Task: estimate the HSE06 result for the hafnium–oxygen complex (Hf(Si)–Oᵢ) in β-Si₃N₄ in No. 176 (in its lowest form at each charge) (remark: it may have changed its form; not checked against measurements).
Answer: defect level E(0/-2) − Ev, (001) biaxial strain of -2% 2.274 eV